compound & symmetry & case & theory & result & expt. \\
\hline
Ag16Hg8Ge7TcO32 & P2 & - & r2SCAN & calculated density 7.61 g/cm^3; energy above the convex hull of competing phases 85 meV/atom; cohesive energy 3.50 eV atom⁻¹; Fermi-level density of states 0.06 per eV per atom & - \\
Sr3SbAs & P21/c & - & r2SCAN+rVV10 & calculated density 4.35 g/cm^3; energy above the convex hull of competing phases 34 meV/atom; cohesive energy 3.61 eV atom⁻¹ & - \\
Ac1 As1 & Fm3̄m, #225 & - & r2SCAN+rVV10 & calculated density 7.59 g/cm^3; energy above the convex hull of competing phases -429 meV/atom; cohesive energy 5.23 eV atom⁻¹ & - \\
Ba3 Fe2 O6 & I4/mmm, #139 & - & r2SCAN & calculated density 6.02 g/cm^3; energy above the convex hull of competing phases -12 meV/atom; cohesive energy 5.39 eV atom⁻¹ & - \\
In2 Sc1 Sn1 & P4/mmm, #123 & - & r2SCAN & calculated density 7.02 g/cm^3; energy above the convex hull of competing phases 37 meV/atom; cohesive energy 3.35 eV atom⁻¹; Fermi-level density of states 0.45 per eV per atom & - \\
Ir1 Mg1 O4 & P2₁/c, #14 & - & r2SCAN & calculated density 7.18 g/cm^3; energy above the convex hull of competing phases 53 meV/atom; cohesive energy 4.82 eV atom⁻¹; Fermi-level density of states 0.10 per eV per atom & - \\
Na3Zn2SbO6 & C2/m & - & r2SCAN & calculated density 5.21 g/cm^3; energy above the convex hull of competing phases -14 meV/atom; cohesive energy 3.93 eV atom⁻¹ & - \\
Au1 Sb3 Zr5 & P6₃/mcm, #193 & - & r2SCAN & calculated density 8.72 g/cm^3; energy above the convex hull of competing phases -34 meV/atom; cohesive energy 5.22 eV atom⁻¹; Fermi-level density of states 0.40 per eV per atom & - \\
Pt3 Sb4 Sn2 & Pm, #6 & - & r2SCAN & calculated density 10.21 g/cm^3; energy above the convex hull of competing phases 4 meV/atom; cohesive energy 4.25 eV atom⁻¹; Fermi-level density of states 0.26 per eV per atom & - \\
Al1 As1 Se3 & P2₁, #4 & - & r2SCAN+rVV10 & calculated density 4.41 g/cm^3; energy above the convex hull of competing phases 47 meV/atom; cohesive energy 3.50 eV atom⁻¹ & - \\
Ca4 O20 Si4 Sn3 Ti1 & P1̄, #2 & - & r2SCAN+rVV10 & calculated density 4.33 g/cm^3; energy above the convex hull of competing phases 1 meV/atom; cohesive energy 6.09 eV atom⁻¹ & - \\
pyroxmangite (MnSiO₃) & - & - & r2SCAN+U & calculated density 3.75 g/cm^3; energy above the convex hull of competing phases -5 meV/atom & MnSiO3 (triclinic, P-1): density = 3.71 g/cm³ \\
Ge2 Pt5 Rb1 & Immm, #71 & - & r2SCAN & calculated density 13.72 g/cm^3; cohesive energy 4.97 eV atom⁻¹; Fermi-level density of states 0.35 per eV per atom & - \\
B18 Cd1 W5 & P3m1, #156 & - & r2SCAN & calculated density 8.88 g/cm^3; energy above the convex hull of competing phases 203 meV/atom; cohesive energy 6.40 eV atom⁻¹; Fermi-level density of states 0.20 per eV per atom & - \\
PuHgBi2 & P4/mmm & - & r2SCAN & calculated density 12.85 g/cm^3; energy above the convex hull of competing phases 9 meV/atom; cohesive energy 2.48 eV atom⁻¹; Fermi-level density of states 0.67 per eV per atom & - \\
Cd1 N2 Ti3 & P6₃/mmc, #194 & - & r2SCAN & calculated density 6.19 g/cm^3; energy above the convex hull of competing phases 20 meV/atom; cohesive energy 5.50 eV atom⁻¹; Fermi-level density of states 0.29 per eV per atom & - \\
SrAlGe & P-6m2 & - & r2SCAN+rVV10 & calculated density 4.12 g/cm^3; energy above the convex hull of competing phases -6 meV/atom; cohesive energy 3.82 eV atom⁻¹; Fermi-level density of states 0.39 per eV per atom & - \\
Bi1 Ga8 O24 V7 & P3̄m1, #164 & - & r2SCAN+U & calculated density 5.87 g/cm^3; energy above the convex hull of competing phases 72 meV/atom & - \\
Bi2 Ge1 Te4 & R3̄m, #166 & - & vdW-DF-cx & calculated density 7.50 g/cm^3; energy above the convex hull of competing phases 4 meV/atom & density = 7.512 g/cm³ (trigonal, calculated from X-ray cell) \\
beta-tin Ge & I41/amd & no spin & r2SCAN & calculated density 6.46 g/cm^3; cohesive energy 3.51 eV atom⁻¹; Fermi-level density of states 0.356 per eV per atom & Ge (diamond cubic, Fd-3m): density = 5.323 g/cm³ (293 K); Ge (diamond, Fd-3m): cohesive energy = 3.88 eV per atom (0 K) \\
B4 Mo1 Y1 & Pbam, #55 & - & r2SCAN+rVV10 & calculated density 5.99 g/cm^3; energy above the convex hull of competing phases -42 meV/atom; cohesive energy 6.61 eV atom⁻¹ & - \\
Co3 Ge2 Mn1 & P3̄m1, #164 & - & r2SCAN & calculated density 8.89 g/cm^3; energy above the convex hull of competing phases 52 meV/atom; cohesive energy 4.36 eV atom⁻¹; Fermi-level density of states 0.30 per eV per atom & - \\
As1 Cd1 Ge1 P1 & I2₁2₁2₁, #24 & - & r2SCAN & calculated density 5.07 g/cm^3; energy above the convex hull of competing phases 5 meV/atom; cohesive energy 2.95 eV atom⁻¹ & - \\
S4 V5 & I4/m, #87 & - & PBEsol & calculated density 5.21 g/cm^3; energy above the convex hull of competing phases -60 meV/atom; Fermi-level density of states 0.60 per eV per atom & - \\
AcAl12 & I4/mmm & - & r2SCAN & calculated density 3.89 g/cm^3; energy above the convex hull of competing phases 28 meV/atom; cohesive energy 3.70 eV atom⁻¹; Fermi-level density of states 0.39 per eV per atom & - \\
rock-salt LuN & - & - & r2SCAN & calculated density 11.81 g/cm^3; energy above the convex hull of competing phases -730 meV/atom; cohesive energy 6.63 eV atom⁻¹ & density = 11.59 g/cm³ (NaCl type) \\
Cu2 Ga2 S3 Te1 & C2, #5 & - & r2SCAN & calculated density 4.95 g/cm^3; energy above the convex hull of competing phases 42 meV/atom; cohesive energy 3.64 eV atom⁻¹ & - \\
Cs2 I6 O18 Pd1 & R3̄, #148 & - & r2SCAN & calculated density 5.12 g/cm^3; energy above the convex hull of competing phases -13 meV/atom; cohesive energy 2.95 eV atom⁻¹ & - \\
Au7 Ba12 Ca1 & R3̄, #148 & - & r2SCAN & calculated density 5.45 g/cm^3; energy above the convex hull of competing phases 29 meV/atom; cohesive energy 3.09 eV atom⁻¹; Fermi-level density of states 0.78 per eV per atom & - \\
CaMn4Al8 & I4/mmm & - & r2SCAN & calculated density 3.81 g/cm^3; energy above the convex hull of competing phases 16 meV/atom; cohesive energy 3.66 eV atom⁻¹; Fermi-level density of states 0.44 per eV per atom & - \\
Mg1 Se8 Zn7 & F4̄3m, #216 & - & r2SCAN & calculated density 4.99 g/cm^3; energy above the convex hull of competing phases 9 meV/atom; cohesive energy 2.93 eV atom⁻¹ & - \\
SmMn6Ge6 & P6/mmm & - & r2SCAN & calculated density 7.90 g/cm^3; energy above the convex hull of competing phases 68 meV/atom; Fermi-level density of states 0.30 per eV per atom & - \\